Calculated properties

crystal & symmetry & case & method & remark & result \\
\hline
orthorhombic Cu$_2$CdSnS$_2$Se$_2$ & Fmm2 & - & hybrid DFT (HSE06) & - & calculated minimum vertical band gap 0.884 eV \\
orthorhombic ScCoC$_2$ & Amm2 & with the lattice vectors of YCoC$_2$ & DFT (r2SCAN) & - & DOS within ~0.2 eV of E$_F$ 0.421 states/eV per atom; mean Fermi velocity ⟨v$_F$⟩ 2.618 10⁵ m/s \\
tetragonal Ta$_5$NbC$_4$ & P4/m & - & DFT (PBEsol) & - & incompressibility 299 GPa \\
monoclinic Ge$_2$Zn$_3$O$_5$ & Cm & - & hybrid DFT (HSE06) & doubtful: two programs disagree under PBEsol & average volume per atom 14 A^3/atom \\
orthorhombic Hf$_3$SnO$_8$ & Immm & - & TM & - & calculated bandgap 2.8 eV \\
trigonal Ga$_4$N$_3$As & P3m1 & - & DFT (PBEsol) & - & frequency of the lowest Γ-point optical mode (negative values denote imaginary frequencies) 49.08 cm⁻¹ \\
trigonal K$_2$SnH$_6$ & P$\bar{3}$m1 & - & r2SCAN+D3(BJ) & - & electron effective mass 0.40 m₀ \\
tetragonal Ag$_2$ICl & P4/mmm & - & DFT (PBEsol) & - & incompressibility 51 GPa \\